Simulation summary

Calculations on HfTaPd6 [P63/mmc] with DFT (r2SCAN) yield a calculated E_gap of 0.0 eV.
With HSEsol, we obtain for As4Ca2SiSn [I-4] an E_f of -0.6 eV/atom.
With DFT (r2SCAN), we obtain for a (111)-oriented MgO3V surface [Cmcm] an E_surf of 0.8 J/m2.
Calculations on ZrCuSiAs-type AsLaOZn [P4/nmm] with DFT (r2SCAN) yield a total magnetic moment per atom of 0.0 μB per atom.